Computed values

Compound	Space group	Theory	Result
K2Cd2SnP	Pmma	r2SCAN	density 4.24 g/cm³; energy above competing phases 78 meV/atom; cohesive energy 2.04 eV/atom; states at Fermi level 0.30 per eV per atom
AuTl2	I4/mcm	r2SCAN	density 13.11 g/cm³; energy above competing phases 21 meV/atom; cohesive energy 2.57 eV/atom; states at Fermi level 0.34 per eV per atom
Cu2In3Sn	Fmm2	r2SCAN	magnetic moment 0.00 μB/atom
Cs2SrSnBr6	I4/m	HSE06	computed least direct gap 4.00 eV